First-principles data

formula, system, theory, remark, result
bare ruthenium(0001), "reaction [C6H5FN]* + Ru(tmm)(CO)3 → [C6H5FN]Ru(tmm)(CO)2* + CO (Ru(tmm)(CO)3 = tricarbonyl(trimethylenemethane)ruthenium) at a full inhibitor layer of FC6H4NH2 (bound by FC6H4NH2 → C6H5NF* + ½ H2; 2.5 per nm²), in-plane cell area 1.57 nm²", optB88-vdW//r²SCAN+rVV10, not checked against measurements; an unconfirmed saddle, ΔE‡ relative to the separated reactants 0.69 eV; activation barrier relative to the adsorbed state 1.48 eV
amorphous HfO2 with 6.7 OH/nm², "reaction O-H* + Hf(NO3)4 → O-Hf(NO3)3* + HNO3 at a full inhibitor layer of butanethiol (bound by BuSH + OH* → C4H9S* + H2O; 3.3 per nm²), less one molecule per cell,, in-plane cell area 1.19 nm²", optB88-vdW//r²SCAN+rVV10, not checked against measurements; a higher saddle may lie on the way; an unconfirmed saddle; one patch of a glass that a learned potential made, "ΔE‡ relative to the separated reactants -1.39 eV; activation barrier relative to the adsorbed state 0.39 eV; shift of the transition-state energy by the inhibitor, inhibited less uninhibited surface, each at its best site 0.13 eV"
bare copper(110), "reaction [C6H6N]* + HfCl4 → Cl* + [C6H6N]HfCl3* at a full inhibitor layer of aniline (bound by aniline → C6H6N* + ½ H2; 3.7 per nm²), in-plane cell area 1.08 nm²", optB88-vdW//r²SCAN+rVV10, not checked against measurements; the top may be a constrained point on the way into the layer, ΔE‡ relative to the separated reactants 0.03 eV; activation barrier relative to the adsorbed state 0.70 eV
amorphous SiO2 with 4.1 OH/nm², "reaction O-[C3H9Si]* + Ir(MeCp)(chd) → O-Ir(chd)* + [C3H9Si]MeCp (Ir(MeCp)(chd) = (1,3-cyclohexadiene)(methylcyclopentadienyl)iridium) at a full inhibitor layer of (dimethylamino)trimethylsilane (bound by SiMe3(NMe2) + H* → SiC3H9* + C2H7N; 2.8 per nm²), in-plane cell area 1.45 nm²", optB88-vdW//r²SCAN+rVV10, "not checked against measurements; from a constrained structure, not a true saddle; one patch of a glass that a learned potential made; the slab has a lower form", ΔE‡ relative to the separated reactants 3.62 eV; activation barrier relative to the adsorbed state 4.46 eV
bare tungsten(110), "reaction [C4H9S]* + HfCpCl3 → Cl* + [C4H9S]Hf(C5H5)Cl2 (HfCpCl3 = trichloro(cyclopentadienyl)hafnium) at a full inhibitor layer of butanethiol (bound by BuSH → C4H9S* + ½ H2; 6.1 per nm²), in-plane cell area 1.48 nm²", r²SCAN+rVV10, "not checked against measurements; an inhibitor lifts off the surface, over an unknown barrier; includes a rearrangement of the surface; the top may be a constrained point on the way into the layer", ΔE‡ relative to the separated reactants 2.65 eV